DFT results

| formula | system | functional | remark | result |
|---|---|---|---|---|
| freestanding ZrO$_2$ membrane with (111) faces and 6 cation layers, derived from the polar oIII polymorph (Pca2_1) | bare slab, polar direction along c | LDA on r2SCAN+rVV10 geometries | not checked against measurements; includes the effect of the field from its faces' net charge | slab energy in excess of the bulk crystal divided by the total area of both surfaces 1.565 J/m2; total energy relative to the bulk m-phase (P21/c) 412.5 meV per cation |
| aqueous-phase attack of the HF$_2$⁻ ion that cleaves the Si–N bond of Si(NH$_2$)$_2$F-NH$_2$ (a cluster representing silicon nitride) | associative pathway, 3 additional explicit waters, etchant concentration 1 mol/L | B3LYP-D4/C-PCM | this method missed its lab check; ωB97M-V's Si-N barriers are far below those from measured etch rates | Gibbs free energy increase at 25 °C between the two points that define the ωB97M-V barrier 40.8 kJ/mol |
| COH(a) → CO(a) + H(a) on the Si-terminated (110) face of Mo$_5$Si$_3$ | - | rev-vdW-DF2 | not checked against measurements | Δ$_r$E for separately adsorbed species -0.81 eV |
| adsorbed nickel cluster of 4 atoms on clean ZrN(100) | not reacted with the substrate | RPBE | the same calculation in r2SCAN+rVV10 missed its lab check; the flat form isn't level | energy of the heaped or upright form less the flat-lying form 0.00 eV |
| gas-phase reaction Al(iPr-amd)Cl2 → Al(CH3CH(CH3)NC(CH3)NCHCH3)Cl2 + CH3 | iPr-amd: N,N'-diisopropylacetamidinate | a collision-limit estimate on r2SCAN-D4//PBE0-D3(BJ) with Lindemann falloff | not checked against measurements | upper-limit log10 k (k in s⁻¹) at 300 °C with 100 Pa of N$_2$ as bath gas -6.4 |
| 4H-SiC | boron interstitial, total spin moment of 1 μB in the 0 charge state and 0 μB in the -1 charge state | HSE06 | one charge is never the lowest (negative U) | mass-weighted displacement ΔQ between charge states 0 and -1 2.04 amu^½ Å; largest atomic displacement between the 0 and -1 charge states 0.34 angstrom |
| Mn substituting for Cu at the (101)[010] symmetric tilt grain boundary in θ-CuAl2 | 4.34 solute atoms per nm² | LDA + Landauer transport | the same calculation in r2SCAN missed its lab check on pure metals' clean boundaries; a lower structure of the clean boundary exists; the solute hardly binds there; the solute's site lies off the boundary plane; the functionals differ widely on the added resistance; what a magnetic solute adds depends strongly on the functional; the functionals differ on the solute's moment; may not be converged | segregation-induced change in GB specific resistance 0.714 fΩ m²; specific resistance 1.34 fΩ m²; 1 − T̄ (T̄ = mean electron transmission probability) 57.9 %; ballistic Landauer conductance per unit area 0.4318 ×10¹⁵ S/m² |
| clean C54 TiSi$_2$(001) surface | Si atom (in H7NSi3; bonded to 2 H and N, and to Si and Ti of the surface) of reacted trisilylamine (split into H8NSi3 (on Si and Ti) and H (on Si and Ti)), adsorbed at a surface density of 0.64 × 10¹⁴ per cm² | PBEsol ΔSCF on r2SCAN+rVV10 geometries | its lab check passed, but had no case like this; the thin slab distorts; the surface is metastable, as it has a lower form; other products may be lower | Si 2p3/2 binding energy (referenced to the Fermi level, calibrated to one measured line) 100.62 eV; ΔBE(Si 2p3/2) vs. the substrate peak 1.46 eV |
| Hf$_{0.5}$Zr$_{0.5}$O$_2$, tetragonal, S.G. P42/nmc, 37.5% of cation sites occupied by Sn | relaxed lattice parameters and positions (zero stress), one Sn$_{12}$Hf$_{10}$Zr$_{10}$O$_{64}$ SQS, no configurational averaging | r2SCAN+rVV10 | - | cell volume per cation 34.28 Å³ |
| adjacent top–bottom S vacancy pair in free-standing monolayer 1T-HfS$_2$ | - | HSE06 | such sites, shapes and spins missed their lab check | total spin magnetization for charge state +2 0.0 μB |
| α-cristobalite SiO2(101) with 4.9 single silanols per nm² | reaction O-MoCl2(OH)2* + H2O → O-MoCl(OH)3* + HCl (co-reactant's ligand exchange; following O-H* + MoCl5 → O-MoCl4* + HCl and then O-MoCl4* + H2O → O-MoCl3(OH)* + HCl and then O-MoCl3(OH)* + H2O → O-MoCl2(OH)2* + HCl; the grafted Mo is bonded to one O of the surface), 1.63 nm² cell | transition-state theory on r2SCAN+rVV10 | this method missed its lab check on barriers; a lower path may exist; other bonds change too; the products lie above the transition state | decadic logarithm of the rate per available site in 1/s, from the gas phase over the barrier, at 1 Torr and 100 °C 2.6; decadic logarithm of the rate per available site in 1/s, from the gas phase over the barrier, at 1 Torr and 200 °C 2.3; decadic logarithm of the rate per available site in 1/s, from the gas phase over the barrier, at 1 Torr and 300 °C 2.1; decadic logarithm of the rate per available site in 1/s, from the gas phase over the barrier, at 1 Torr and 400 °C 2.0; log10 of the rate constant in s⁻¹ from the adsorbed state at 100 °C 3.3; log10 of the rate constant in s⁻¹ from the adsorbed state at 200 °C 5.3 |
| Si$_3$Ge (space group P-4m2) in which Sn replaces 2.08% of the Ge atoms (2.5×10²⁰ cm⁻³) | ordered alloy, neutral dopants in a periodic supercell, undoped r2SCAN lattice parameters, without SOC | r2SCAN | the same calculation in HSE06 missed its lab check | calculated doped-minus-undoped band gap difference using the host-like band edges -0.011 eV |
| C$_6$H$_6$* dissociation to cyclo[CCHCHCHCHCH]* and H* over Cu(111) | - | optB88-vdW//rev-vdW-DF2 | the same calculation in rev-vdW-DF2 missed its lab check | activation energy (E$_a$) relative to the adsorbed reactant state 1.69 eV; energy of the activated complex relative to the reactant in the gas phase 1.01 eV |
| amorphous InGaZnO4 of low density (5.53 g/cm³) | O atom (neighbours Ga at 1.86 Å (which has 4 O), Zn at 1.95 Å (4 O), In at 2.19 Å (5 O); H at 1.76 Å; 1.76 Å from the defect) with the most spin in its sphere at an O vacancy holding two H (charge +1; as two H on metals; the missing O was bonded to 2 In, 1 Ga and 1 Zn; nearest metals Ga at 1.7 Å, Zn at 2.0 Å, In at 2.6 Å, In at 2.9 Å and Ga at 3.1 Å) | HSE06 on r2SCAN geometries | a learned potential made the glass; the structure isn't a minimum in HSE06; this form is never the stable one in HSE06 | l = 0 component of the spin population in the atom's PAW augmentation sphere 0.014 electrons; α minus β p-electron population in the atom's PAW sphere 0.246 electrons |
| the reaction cyclo[CH2CH2CH2CH2CH2]* → cyclo[CH2CH2CH2CH2CH]* + H* on Al/Sc-terminated Al3Sc(111) | - | optB88-vdW//rev-vdW-DF2 | the same calculation in rev-vdW-DF2 missed its lab check | activation energy (E$_a$) relative to the adsorbed reactant state 1.14 eV; energy of the activated complex relative to the reactant in the gas phase 0.62 eV |
| gas-phase reaction SiMe3F → SiMe3 + F | - | a collision-limit estimate on PBE0-D3(BJ) | not checked against measurements | common logarithm of an upper bound on the high-pressure-limit rate constant in s⁻¹ at 200 °C -53.2; common logarithm of an upper bound on the high-pressure-limit rate constant in s⁻¹ at 300 °C -40.9; common logarithm of an upper bound on the high-pressure-limit rate constant in s⁻¹ at 400 °C -32.2 |